DFT results

Compound  Symmetry  Case  Functional  Remark  Result
surface-hydroxylated m-HfO₂(1̄11) (2.3 OH_t and 2.3 OH_br per nm²)  -  C atom (in C8H8O2Ru; bonded to H, 2 C and Ru; one of 4 alike) of the adsorbed product of the step Ru(chd)(CO)3 → Ru(chd)(CO)2* + CO (chd = 1,3-cyclohexadiene), at a coverage of 0.76/nm²  HSE06 ΔSCF on r2SCAN+rVV10 geometries  its lab check passed, but had no case like this; the product may have lower forms  C 1s BE (vs. E_vac of the adsorbate-free surface, one-point calibration to experiment) 289.33 eV
a shorted capacitor of wurtzite Al0.67Sc0.33N (0001) between Ta(111) electrodes  -  8 cation planes thick, ordered alloy with zigzag chains of the rarer cation, bcc Ta strained to fit the film, single domain  RPBE on r2SCAN+rVV10 geometries  the same calculation in HSE06 missed its lab check; the electrode is strained by up to 5.3%; an electrode reconstructed; an interface reacted  electron injection barrier at the electrode from which the polarization points away 0.92 eV; n-type SBH (polarization into the interface) 0.48 eV; EF − EV at the interface that the polarisation points away from 1.87 eV; Φp (P pointing toward the interface) 2.31 eV
isolated slab of 4 cation layers cleaved from bulk α-Al₂O₃ (corundum, R3̄c) along the (112̄0) plane  -  4.8 x 4.8 x 13.0 Å reference cell for hkl, uncovered surfaces  r2SCAN+rVV10  the same calculation in HSE06 missed its lab check; the k-mesh can miss a band edge  average bulk-referenced IP of the two surfaces 8.89 eV
Si-I  -  N–C complex (N_Si–C_Si), charge 0, spin 1/2, about C3v symmetry, nucleus: Si with 4 Si at 2.35 to 2.40 Å, 3.74 Å from the atom with the most spin, mean of 6 alike  DD-PBE0 on HSE06 geometries  sensitive to the k-mesh; the isotropic part lacks core polarization  ²⁹Si a_iso -7.08 MHz; silicon-29 dipolar hyperfine coupling constant (A∥ − A_iso)/2 -1.63 MHz
2H-AlN  -  Ge dopant on a N site (Ge_N), ground-state configuration in each charge state  DD-r2SCAN  not checked against measurements  Ω_rel at q = 0 18.3 Å3; slope of the defect formation energy versus biaxial strain in the (001) plane (tensile positive) for charge state 0 -347 meV/%; minimum ∂E_form/∂ε over orientations, uniaxial tension along [100] with lateral relaxation, charge state 0 -167 meV/%; rate of change of the formation energy with uniaxial-stress tensile strain along [100], q = 0, highest value over orientations -102 meV/%
amorphous In-Ga-Zn oxide (In:Ga:Zn = 2:1:1)  -  In atom (bonded to 6 O at 2.10 to 2.38 Å), defect-free, quenched sample 4  DFT-r2SCAN  such values missed their lab check, which had only other elements; a learned potential made the glass  C_Q(¹¹⁵In) 214 MHz; quadrupolar asymmetry parameter ηQ 0.87
bare RuAl(110)  -  C atom (in C14H17Ru; bonded to H and 2 C, and to Ru of the surface) of reacted Ru(EtCp)2 (split into C14H17Ru (on Al and Ru) and H (on Ru)), coverage 1.00 per nm²  RPBE ΔSCF on r2SCAN+rVV10 geometries  its lab check passed, but had no case like this; other products may be lower  C 1s binding energy (referenced to the Fermi level, calibrated to one measured line) 283.84 eV
Sn-substituted perovskite CaTiO₃ (2 Sn on Ti sites per 8 formula units)  -  single stress-free SQS cell, P21, axes apc ≤ bpc ≤ cpc  r2SCAN+rVV10  not checked against measurements  lattice constant a 3.838 Å; lattice parameter b 3.844 Å; unit-cell dimension c 3.852 Å; Vf.u. 56.82 Å3; average bond angle at the anions bridging octahedra 152.0 °; largest departure of a unit-cell angle from 90° 1.2 °
neutral Si–N bond hydrolysis in Si(NH₂)₃–N(CH₃)SiH₃ (SiCN cluster model) in water  -  associative route in pure H₂O, 3 explicit waters in addition to the reactants  LC-ωPBE-D3(BJ)/SMD//B3LYP-D4  this method missed its lab check; the change with temperature is unreliable; probably overstates the barrier, as another protonated group would leave first; ωB97M-V's Si-N barriers are far below those from measured etch rates  log10 of the Eyring rate constant per bond (s⁻¹) in pure water at 80 °C -1.9; log10 of the Eyring rate constant per bond (s⁻¹) in pure water at 160 °C 0.3
La substituting for Hf in a stack of monoclinic HfO₂(010) sandwiched between W(110) electrodes with 5.6 extra O atoms/nm²  -  at interface 1, 2.7 Å from the electrode's outer plane, bonded to 6 O, 9.4×10¹³ per cm²  DFT-r2SCAN  one site in one model  change in the electrode's Bader electron count caused by the defect -0.34; nearest-neighbor distance of the La atom, to O 2.21 Å; Bader charge on La 2.02 e
Ru(0001) + 1.0 Br nm⁻² (terrace)  -  etch step *RuBr + *Br → RuBr2(g) (the Ru is an adatom, and takes Br from the terrace), surface area of 1.01 nm² per cell  rev-vdW-DF2//r2SCAN+rVV10  not checked against measurements; the open-shell product is less sure  energy of the desorbed gaseous product relative to its adsorbed state 5.54 eV
sulfur-doped InAs (F-43m) with a dopant concentration of 5.6×10²⁰ atoms/cm³ (3.12% of the arsenic replaced)  -  neutral dopants in a periodic supercell, lattice constants fixed at the undoped r2SCAN+rVV10 values, without SOC  LAK on r2SCAN geometries  not checked against measurements  electron–dopant coupling strength (RMS matrix element × cell volume, Δk = 0.90 Å⁻¹, 1.27 eV from the CB edge) 110 eV Å³
fcc Al(111) with 16.3 × 10¹⁴ O atoms/cm², randomly deposited and annealed  -  average of 2 samples, 111 Å² surface supercell  DFT-r2SCAN  not checked against measurements  share of surface-reflected electrons that conserve k∥ 0.40; electron interband reflection coefficient 0.09
a-In–Ga–Zn–O with cation ratio In:Ga:Zn = 4:1:1  -  O atom (bonded to 2 In and 2 Zn; 3.13 Å from the defect) at an O vacancy (charge 0; the missing O was bonded to 3 In and 1 Zn; nearest metals In at 1.7 Å, In at 2.1 Å, Zn at 2.3 Å, In at 2.4 Å and Zn at 3.3 Å)  HSE06 on r2SCAN geometries  such values missed their lab check; a learned potential made the glass; it may ionize in a larger cell; the sign means little, as η is near 1  ¹⁷O quadrupole coupling C_Q (eQV_zz/h) 2.66 MHz
electron-induced breakup of a free Rh(PF₃) molecule into atomic rhodium, the PF₃⁺ cation and 2 outgoing electrons  -  -  r2SCAN-D4//ωB97X-D3(BJ)  not checked against measurements; a ground state's spin is unsure; an atom's spin-orbit lowering may be too small  0 K thermochemical threshold energy 13.35 eV
reaction Ni(acac)2(g) + AlI3(g) + 5/2 H2(g) → NiAl(s) + 2 CH3CCC(CH3)O(g) + 2 H2O(g) + 3 HI(g)  -  acac: acetylacetonate  RPBE//rev-vdW-DF2  this method missed its lab check, putting depositions too far uphill  electronic energy change of the reaction, ΔE 4.32 eV; reaction free energy at 200 °C with each gas at 1 bar 1.74 eV; reaction free energy at 300 °C with each gas at 1 bar 1.22 eV; reaction free energy at 400 °C with each gas at 1 bar 0.71 eV
Σ3 (112)[1-10] symmetric tilt grain boundary in CsCl-type IrAl  -  -  DFT-r2SCAN  -  shortest Al–Al interatomic distance 2.67 Å; minimum Al-Ir internuclear distance 2.53 Å; shortest Ir–Ir interatomic distance 2.73 Å
gas-phase reaction Ga(NEt2) → Ga + NEt2  -  -  PBE0-D3(BJ)  -  d(Ga-N) to the leaving ligand in the reactant 1.894 Å; total Wiberg-Mayer bond index to the leaving ligand 1.05; relaxed bond stiffness (inverse compliance) of the bond being cleaved 251 N/m; Bader charge of the leaving ligand in the reactant -0.57 e; ΔE_elec for dissociation into unrelaxed fragments 303 kJ mol⁻¹
Ru(0001)/a-SiO₂/Ru(0001) stack with 1.1 extra O atoms per nm²  -  F on O's site (2.4 Å into the amorphous SiO2 from the electrode's outer plane; nearest its centre are F at 0.0 Å, Si at 1.6 Å and Ru at 2.4 Å) in a stack  PBEsol on r2SCAN geometries  atoms' shifts narrowly missed their lab check; one small model of the interface  change in initial-state Si 2p binding energy caused by the defect at one atom 1.6 Å from its centre 0.85 eV; change in initial-state Ru 3d binding energy caused by the defect at one atom 2.4 Å from its centre -0.35 eV; initial-state O 1s core-level shift (CLS) in binding energy due to the defect for a single atom at 2.6 Å from its centre (lower in value of 2 inequivalent sites there) 0.12 eV; mean initial-state O 1s core-electron binding energy shift (ΔCEBE) induced by the defect on 2 atoms lying 2.6 Å from its centre, the higher in value of 2 classes at that radius 0.46 eV; change in initial-state Ru 3d binding energy caused by the defect at one atom 3.5 Å from its centre -0.06 eV; initial-state ΔBE(Ru 3d) due to the defect (avg. of 2 atoms, 3.6 Å from defect center) -0.05 eV
step-and-terrace 4H-SiC(0001̄) surface, H-covered, with a step height of one bilayer  -  reaction CH4(g) + H* → CH3* + H2(g) (exchange with a surface group; the two bonds swap partners) at a surface Si atom at a step's edge, A = 2.62 nm² per surface cell  transition-state theory on rev-vdW-DF2//r2SCAN+rVV10  not checked against measurements  log₁₀ of the rate of crossing the barrier from the gas, per free site, in s⁻¹, at p = 1 Torr and T = 1100 °C -8.4; log₁₀ of the rate of crossing the barrier from the gas, per free site, in s⁻¹, at p = 1 Torr and T = 1350 °C -6.4; log₁₀ of the rate of crossing the barrier from the gas, per free site, in s⁻¹, at p = 1 Torr and T = 1600 °C -5.0
MoN(CO)(ads) on Mo(110)  -  -  optB88-vdW//rev-vdW-DF2  the same calculation in rev-vdW-DF2 missed its lab check  reaction energy of formation from solid molybdenum and the gases CH₄, H₂O, NH₃ and H₂ 0.14 eV
W  Im3̄m, no. 229  exchange of a solute Mo atom with a neighboring W vacancy, d = 2.74 Å, Δ(x, y, z) = (0.5, 0.5, 0.5) in fractional coordinates  r2SCAN + a wind-force scattering model  this method missed its lab check; the calculated sign isn't robust; its sign is often wrong in transition metals  electromigration wind-force coefficient K, Z*_wind × ρ, with j parallel to the jump vector (negative = force in the direction of electron flow) -25 μΩ cm
aqueous [Ga(HO₂)(H₂O)₅]²⁺ ion  -  octahedral, singlet, ligand bound by 1 O, protonated at O; ligand, in any protonation state: peroxide  ωB97M-V/SMD//B3LYP-D4 with 12 explicit outer waters  -  total outer-water charge (IAO) 0.72 e
NbOI₂-structured monolayer NbOBr₂  -  at -2% strain along the halogen-bridged axis with the other axis held, relaxed from a polar start  DFT-r2SCAN  not checked against measurements  2D stress along the metal-oxygen chain axis (positive if tensile) -0.09 N/m; 2D stress along the halogen-bridged axis (positive if tensile) -1.52 N/m
RhSi  Pnma, no. 62  random distribution of Rh on the Si sublattice, 6.0 defects per 100 lattice sites, i.e. 12% of the Si sublattice  DFT-PBEsol  many defects may have changed form on relaxing; a cell changed shape, which a film might not allow  typical nearest-neighbour Si–Si separation 2.66 Å; typical distance d(Si–Rh) to the closest Rh atom 2.37 Å; typical nearest-neighbour Rh–Rh separation 2.74 Å
an extra O atom in amorphous Ta50N32O18  -  in one cell, at the highest saddle of the easiest endless path, with nearby atoms Ta 1.93, Ta 1.97, Ta 2.30, Ta 2.41 Å away  DFT-r2SCAN  a learned potential made the glass  partial charge on oxygen from Bader analysis -1.28 e; approx. partial volume V_O 10.1 Å3; maximum host-atom displacement (Ta atom) 0.41 Å
gas-phase dissociative electron attachment e⁻ + GaCl2(OSiMe3) → GaCl(OSiMe3)⁻ + Cl  -  -  r2SCAN-D4//ωB97X-D3(BJ)  not checked against measurements  0 K thermochemical threshold energy 1.41 eV
hydroxylated monoclinic ZrO2(-111), with 4.5 bridging OH per nm²  -  reaction O-H* + MoCl5 → O-MoCl4* + HCl at a full inhibitor layer of aniline (bound by aniline + OH* → C6H6N* + H2O; 2.3 per nm²), less one molecule per cell,, 1.33 nm² cell  r2SCAN+rVV10  its electronic state is in doubt  Bader charge on the reacting O atom in the transition state -1.20 e; Bader charge on the reacting H atom in the transition state 0.61 e; Bader charge on the reacting Mo atom in the transition state 2.02 e; Bader charge on the reacting Cl atom in the transition state -0.70 e
amorphous In-Ga-Zn oxide (In:Ga:Zn = 2:1:2)  -  O atom (bonded to 1 In and 3 Zn; 3.52 Å from the defect) at interstitial H (charge -1; as a hydroxyl; nearest metals Zn at 2.4 Å, In at 2.5 Å, Zn at 2.7 Å, Zn at 2.7 Å and In at 2.9 Å)  LAK on r2SCAN geometries  such values missed their lab check; a learned potential made the glass; metals trap two of the electrons, and in HSE06 such forms are almost never as stable as charge +1; includes a lasting rearrangement of the glass  ¹⁷O quadrupole coupling C_Q (eQV_zz/h) 2.48 MHz
lithium- and zirconium-codoped wurtzite GaN, with 4.17% and 8.33% of cation sites occupied, respectively  -  zero external stress, random alloy modelled by one Ga₄₂Zr₄Li₂N₄₈ SQS  r2SCAN+rVV10  -  volume/cation 23.27 Å3; c-to-a ratio 1.616; average internal parameter u 0.3786
amorphous InGaZnO4 (cooled at 270 K/ps)  -  O atom (bonded to 2 In, 1 Ga and 1 Zn; 3.24 Å from the defect) at an O vacancy (charge 0; the missing O was bonded to 2 In and 2 Zn; nearest metals Zn at 1.5 Å, Zn at 1.9 Å, In at 1.9 Å, In at 2.4 Å and Ga at 3.5 Å)  HSE06 on r2SCAN geometries  such values missed their lab check; a learned potential made the glass; the sign means little, as η is near 1  ¹⁷O quadrupole coupling C_Q (eQV_zz/h) -1.76 MHz
rutile GeO2  P42/mnm  Y on Ge's site, charge -1, no free-carrier scattering, 1e20 defects/cm³  PBEsol (partly with r2SCAN force constants) + T-matrix and Boltzmann transport  the same calculation in r2SCAN missed its lab check on dopants that give free carriers; rough, as an atom is too loosely held to be harmonic  mean phonon-defect scattering rate τ⁻¹ at 1.5 THz from the mass perturbation VM alone 0.010 ns⁻¹; mean phonon-defect scattering rate τ⁻¹ at 2 THz from the mass perturbation VM alone 0.035 ns⁻¹; mean phonon-defect scattering rate τ⁻¹ at 3 THz from the mass perturbation VM alone 0.25 ns⁻¹; mean phonon-defect scattering rate τ⁻¹ at 4 THz from the mass perturbation VM alone 1.7 ns⁻¹; mean phonon-defect scattering rate τ⁻¹ at 6 THz from the mass perturbation VM alone 4.7 ns⁻¹; mean phonon-defect scattering rate τ⁻¹ at 8 THz from the mass perturbation VM alone 2.6 ns⁻¹